First-principles data

RPBE-D3//r2SCAN+rVV10 run on CHF3/Si(100)-(2×1)-F (one F bonded to each dimer atom), adsorbed without dissociation, 0.85/nm² (remark: not checked against measurements) finished: adsorption energy (negative if bound) = -0.14 eV
HSE06-D3//r2SCAN+rVV10 run on NbCl5 adsorbed on fluorinated monoclinic HfO2(-111), with 18.3 F per nm², coverage 0.76 per nm², intact (remark: not checked against measurements; partly dissociated, with a bond stretched by over 18%; the surface is metastable, as it has a lower form; a bond of the surface opens) finished: adsorption energy (negative if bound) = -1.36 eV